formula  system  method  principal ¹³C hyperfine value (smallest in size) [MHz]  principal ¹³C hyperfine value (middle in size) [MHz]  principal ¹³C hyperfine value (largest in size) [MHz]  core-polarization part of the isotropic ¹³C hyperfine coupling [MHz]
3C-silicon carbide  Mg at the Si position, 3C polytype, charge +1, spin 3/2, about Td symmetry, nucleus: C with 3 Si at 1.86 Å and 1 Mg at 2.13 Å, with the most spin, mean of 4 alike  HSE06 hybrid DFT  -1.96  -1.96  42.3  -17.9